Calculated properties

[PBE] LuTaO4 in P-4m2 (remark: doubtful): lattice constant c = 5.396 Å, mean distance from the Lu site to its 4 nearest neighbours = 2.147 Å
[PBEsol] BiLi in P4/mmm, tetragonal, uniaxial strain ∥ [100]: +2.4% (remark: doubtful: the k-mesh, or the interpolation on it, may be too coarse): lattice constant c = 4.145 Å, density = 7.768 g/cm³, mean distance to the nearest neighbour = 3.141 Å, shortest distance from Li to its first shell of neighbours = 3.141 Å [expt.: unstrained BiLi (α, L1_0, P4/mmm): a = 3.361, c = 4.24 Å; unstrained BiLi (tetragonal, P4/mmm): density 7.43 g/cm³ (X-ray)]
[PBE] Fe2Ni9Pt in P4/mmm, tetragonal, uniaxial strain ∥ [100]: -2%: lattice constant c = 10.80 Å, density = 10.11 g/cm³, mean distance to the nearest neighbour = 2.482 Å, shortest distance from Pt to its first shell of neighbours = 2.520 Å, longest distance from Pt to its first shell of neighbours = 2.615 Å, mean transverse strain = 0.795 %
[PBE] TiBiFe2O6 in R3, -0.75% uniaxial strain along [11-20] (remark: doubtful: the cells may differ in a second way, such as a distortion that only some of them made, so their differences needn't come from the stated change): lattice constant c = 14.46 Å, density = 6.532 g/cm³, mean distance to the nearest neighbour = 1.979 Å, shortest distance from O to its first shell of neighbours = 1.903 Å, longest distance from O to its first shell of neighbours = 2.303 Å, mean transverse strain = 0.446 %